NbVFe (Imma) / HSE06 / lowest q = 0 optical phonon frequency ν_opt (minus sign if imaginary) 83.00 cm^-1
Be1 H1 Mg1 P1 (P3m1) / r²SCAN / lowest q = 0 optical phonon frequency ν_opt (minus sign if imaginary) 167.7 cm^-1
In2 Mn1 Sc3 (P4/mmm) / MACE-MPA-0 (machine-learned potential) / lowest q = 0 optical phonon frequency ν_opt (minus sign if imaginary) 68.55 cm^-1
Be1 Cd3 Se4 (I-42m) / PET-OMAD-S (machine-learned potential) / lowest q = 0 optical phonon frequency ν_opt (minus sign if imaginary) 51.93 cm^-1 / average lattice thermal conductivity at room temperature 5.167 W/(m K) / phonon thermal conductivity perpendicular to the c-axis at room temperature 5.388 W/(m K) / lattice thermal conductivity κ_L along c at room temperature 4.723 W/(m K) / isotropic average of the lattice thermal conductivity tensor at room temperature in the absence of isotopic disorder 5.301 W/(m K)
Mn2NiPt9 (P-3m1), +0.8% biaxial strain in the (0001) plane / PET-OMat-S (machine-learned potential) / lowest q = 0 optical phonon frequency ν_opt (minus sign if imaginary) 66.10 cm^-1
CdTl4Sb4Te (R3m) / r²SCAN / lowest q = 0 optical phonon frequency ν_opt (minus sign if imaginary) 17.93 cm^-1
As2 F2 O6 Zr1 (P-3m1), using the ZrP2O6F2 cell parameters / SevenNet-0+D3(BJ) (machine-learned potential) / lowest q = 0 optical phonon frequency ν_opt (minus sign if imaginary) -96.82 cm^-1
InGa3PSb2As (Pmm2) / r²SCAN / lowest q = 0 optical phonon frequency ν_opt (minus sign if imaginary) 56.35 cm^-1
ordered Cd0.5Hg0.5Se0.25S0.5Te0.25 (Pm), under uniaxial strain of -1% in the [010] direction / Stillinger-Weber (force field) / lowest q = 0 optical phonon frequency ν_opt (minus sign if imaginary) 51.15 cm^-1
NbAuAl (P63/mmc) / LDA / lowest q = 0 optical phonon frequency ν_opt (minus sign if imaginary) 73.91 cm^-1
Zn4SSeTe2 (P-42m) / PET-MAD-S 1.6 (machine-learned potential) / lowest q = 0 optical phonon frequency ν_opt (minus sign if imaginary) 63.34 cm^-1 / average lattice thermal conductivity at room temperature 12.90 W/(m K) / phonon thermal conductivity perpendicular to the c-axis at room temperature 13.09 W/(m K) / lattice thermal conductivity κ_L along c at room temperature 12.54 W/(m K) / isotropic average of the lattice thermal conductivity tensor at room temperature in the absence of isotopic disorder 13.49 W/(m K)
In1 Mg1 N1 Sc2 (P4/mmm) / N12 / lowest q = 0 optical phonon frequency ν_opt (minus sign if imaginary) 152.1 cm^-1